ThNiAl (P$\bar{6}$2m), (10$\bar{1}$0) slab, 12.0-Å-thick slab by r²SCAN -> avg. NN distance r$_{NN}$ 2.676 angstrom, film thickness (nucleus to nucleus) 10.93 angstrom, shortest interatomic distance 2.503 angstrom
Zr6C5 (C2/m), (110) surface, 14.2 Å film by r²SCAN -> avg. NN distance r$_{NN}$ 2.222 angstrom, film thickness (nucleus to nucleus) 13.27 angstrom, shortest interatomic distance 2.114 angstrom
Pb$_5$STe$_4$ (C2/m), (010) slab, 9.0-Å-thick slab by HSE -> avg. NN distance r$_{NN}$ 2.949 angstrom, film thickness (nucleus to nucleus) 7.270 angstrom, shortest interatomic distance 2.727 angstrom
GdCu (Pm-3m), (110) surface, 12.2 Å film by GGA-PBEsol -> avg. NN distance r$_{NN}$ 2.869 angstrom, film thickness (nucleus to nucleus) 9.868 angstrom, shortest interatomic distance 2.801 angstrom
Ti$_3$Ru$_4$Al (I4/mmm), (100) slab, 10.7-Å-thick slab by r²SCAN -> avg. NN distance r$_{NN}$ 2.562 angstrom, film thickness (nucleus to nucleus) 8.604 angstrom, shortest interatomic distance 2.514 angstrom
Ir$_3$Zn (Imm2), (100) slab, 4.1-Å-thick slab by GGA-PBEsol -> avg. NN distance r$_{NN}$ 2.484 angstrom, film thickness (nucleus to nucleus) 2.789 angstrom, shortest interatomic distance 2.439 angstrom
TiGa$_2$, (001)-oriented film, roughly 12 Å in thickness, outermost Ga sites occupied by Al by GGA-PBEsol -> avg. NN distance r$_{NN}$ 2.672 angstrom, separation of the outermost nuclei along the surface normal 10.45 angstrom, nearest-neighbour separation between a substitutional atom and the host film 2.772 angstrom
SnZnO$_2$ (P$\bar{1}$), (001) slab, 22.2-Å-thick slab by GGA-PBEsol -> avg. NN distance r$_{NN}$ 1.996 angstrom, film thickness (nucleus to nucleus) 21.58 angstrom, shortest interatomic distance 1.909 angstrom
Y$_6$Bi$_5$Te (C2/m), (010) slab, 6.6-Å-thick slab by r²SCAN -> avg. NN distance r$_{NN}$ 3.084 angstrom, film thickness (nucleus to nucleus) 4.778 angstrom, shortest interatomic distance 3.007 angstrom
Ti$_2$Pt$_3$Zn (C2/m), (100) slab, 8.2-Å-thick slab by r²SCAN -> avg. NN distance r$_{NN}$ 2.565 angstrom, film thickness (nucleus to nucleus) 6.823 angstrom, shortest interatomic distance 2.487 angstrom
RuWO$_5$ (Pmma), (110) slab, 4.0-Å-thick slab by r²SCAN -> avg. NN distance r$_{NN}$ 1.783 angstrom, film thickness (nucleus to nucleus) 4.463 angstrom, shortest interatomic distance 1.685 angstrom
CaCuAs (P-62m), (10-10) surface, 11.7 Å film by r²SCAN -> avg. NN distance r$_{NN}$ 2.645 angstrom, film thickness (nucleus to nucleus) 10.91 angstrom, shortest interatomic distance 2.503 angstrom
TiNiSnS$_3$ (P2$_1$/m), two-dimensional (2D) nanosheet, 1-layer by r²SCAN+rVV10 -> avg. NN distance r$_{NN}$ 2.348 angstrom, separation of the outermost nuclei along the surface normal 5.735 angstrom, a-axis lattice constant 3.473 angstrom, cell length b 9.583 angstrom
Sb$_3$AsS$_6$ (Pmc2$_1$), two-dimensional (2D) nanosheet, 1-layer by rVV10 -> avg. NN distance r$_{NN}$ 2.505 angstrom, separation of the outermost nuclei along the surface normal 5.632 angstrom, a-axis lattice constant 3.833 angstrom, cell length b 9.857 angstrom
TaW$_3$Mo$_4$ (Immm), (010) slab, 8.9-Å-thick slab by r²SCAN -> avg. NN distance r$_{NN}$ 2.683 angstrom, film thickness (nucleus to nucleus) 6.808 angstrom, shortest interatomic distance 2.661 angstrom
Ca3AgIn2 (P4/mmm), (110) surface, 7.8 Å film by r²SCAN -> avg. NN distance r$_{NN}$ 3.196 angstrom, film thickness (nucleus to nucleus) 5.747 angstrom, shortest interatomic distance 3.016 angstrom
Fe$_2$Pt$_3$Ni (P4/mmm), (110) slab, 7.6-Å-thick slab by GGA-PBEsol -> avg. NN distance r$_{NN}$ 2.586 angstrom, film thickness (nucleus to nucleus) 5.671 angstrom, shortest interatomic distance 2.559 angstrom
Ti4SbN2S (P-6m2), (11-20) surface, 7.9 Å film by r²SCAN -> avg. NN distance r$_{NN}$ 2.180 angstrom, film thickness (nucleus to nucleus) 7.416 angstrom, shortest interatomic distance 1.963 angstrom
Cd$_5$HgO$_6$ (C2/m), (010) slab, 15.0-Å-thick slab by r²SCAN -> avg. NN distance r$_{NN}$ 2.299 angstrom, film thickness (nucleus to nucleus) 13.24 angstrom, shortest interatomic distance 2.264 angstrom
Rb$_2$RuI$_6$ (Fm$\bar{3}$m), (111) slab, 19.1-Å-thick slab by r²SCAN -> avg. NN distance r$_{NN}$ 2.981 angstrom, film thickness (nucleus to nucleus) 16.30 angstrom, shortest interatomic distance 2.702 angstrom
HfZr$_4$C$_4$ (I4/m), (101) slab, 11.8-Å-thick slab by r²SCAN -> avg. NN distance r$_{NN}$ 2.206 angstrom, film thickness (nucleus to nucleus) 10.75 angstrom, shortest interatomic distance 2.113 angstrom
InAl2Sb3 (C2), (100) surface, 20.0 Å film by HSE -> avg. NN distance r$_{NN}$ 2.688 angstrom, film thickness (nucleus to nucleus) 18.28 angstrom, shortest interatomic distance 2.632 angstrom
ZnAl$_3$ (C2/m), (010) slab, 8.4-Å-thick slab by GGA-PBEsol -> avg. NN distance r$_{NN}$ 2.689 angstrom, film thickness (nucleus to nucleus) 6.830 angstrom, shortest interatomic distance 2.640 angstrom
ZrCo$_2$Al (Fm$\bar{3}$m), (110) slab, 10.6-Å-thick slab by GGA-PBEsol -> avg. NN distance r$_{NN}$ 2.520 angstrom, film thickness (nucleus to nucleus) 8.636 angstrom, shortest interatomic distance 2.421 angstrom